r2SCAN meta-GGA predicts that the (102) surface of LaSiP3 in P21/c (ending in 0.5 P (out of SiP) over La, P, SiP0.5 (out of SiP) and P) has an E_surf of 0.80 J m-2. r2SCAN meta-GGA gives a (001)-oriented PdCaF4 surface in I4/mcm (a half layer of Pd termination above 2 F) an E_surf of 0.54 J m-2. r²SCAN+rVV10 gives the (111) surface of CeSb2 in Cmce (ending in Sb over Ce and Ce) an E_surf of 0.96 J m-2. r2SCAN meta-GGA gives a (021)-oriented RhLaCa2 surface in Cmcm (La termination above Rh) an E_surf of 0.62 J m-2.